DFT results

Compound & Space group & Case & Method & Calculated bandgap energy [eV] \\
\hline
MnGaB & Cmmm, No. 65 & (110)-oriented surface, 11.1 Å film & HISS & 0.0 \\